[r²SCAN] LaNbO4 (I41/amd): elastic modulus C33 = 252.5 GPa, elastic modulus C44 = 32.06 GPa, ν_VRH = 0.361, longitudinal wave velocity of the polycrystalline aggregate = 5.792 km s⁻¹, isotropic aggregate V_S = 2.699 km s⁻¹, θ_D from elastic constants = 355.6 K